Calculations on tetragonal ZrSc6Se8 (I4/mmm, no. 139) with SCAN yield a density of states within about 0.4 eV of the Fermi level of 0.564 states/eV per atom.

With PBEsol, we obtain for a substitutional P impurity at the Ti site in n = 2 Ruddlesden–Popper Ti2Sr3O7 (1/8 substitution) (remark: doubtful: the cell isn't fully relaxed) a substitution energy of 4.5 eV.

Calculations on neutral Hf on the Ga site (next to 8 Ga and 4 Hf) in tetragonal Ga6MoHf (P4/mmm, no. 123) (cell size N_atoms = 32) with r2SCAN yield a mean outward shift of the defect site's first shell of neighbours of 0.028 Å and a largest shift of a host atom of 0.133 Å.

With LDA, we obtain for monoclinic ordered GaTe0.5S0.5 (P2/m, no. 10) a volume of 25 Å³ per atom.

Calculations on the (110) surface of YPdAuIn (F-43m) (9.6 Å film) with SevenNet-0 (machine-learned potential) yield a surface energy of 0.7 J/m².

Calculations on Ga5Al2As7 (Imm2) with HISS yield a calculated widest gap near the Fermi level of 2.100 eV and a calculated gap between filled and empty levels of 2.100 eV.

Calculations on monoclinic CuNi3(010) surface (C2/m, no. 12) (film thickness 7.4 Å) with HSE06 (remark: doubtful: it includes the strain energy of another functional's geometry) yield a surface energy of 1.4 J/m².

With r2SCAN, we obtain for B-tantalum(V) oxide (C2/c, no. 15) a mean distance from Ta to its 6 nearest neighbours of 2.004 Å.